formula	space group	system	method	remark	¹⁷⁷Hf Fermi contact hyperfine interaction [MHz]	dipolar ¹⁷⁷Hf hyperfine coupling constant T (A∥ = a_iso + 2T) [MHz]
HfZrO4	Pc	Al on Zr's site next to W on Hf's site, polar orthorhombic phase, Hf and Zr in alternate (001) planes, charge -2, spin 3/2, about C1 symmetry, nucleus: Hf with 7 O at 2.05 to 2.23 Å, 3.44 Å from the atom with the most spin	DD-PBE0 on HSE06 geometries	hardly checked against measurements for such a metal; the isotropic part lacks core polarization	5.67	0.24
HfO₂	Pca2₁, #29	(Hᵢ + Al_Hf) complex, charge -1, spin 1/2, about C1 symmetry, nucleus: Hf with 7 O at 2.04 to 2.26 Å, 3.22 Å from the atom with the most spin	r2SCAN on HSE06 geometries	hardly checked against measurements for such a metal; this charge is never the stable one; the electron may be partly the host's own; the orbital term is left out, and may be large; the isotropic part lacks core polarization	-3.15	7.08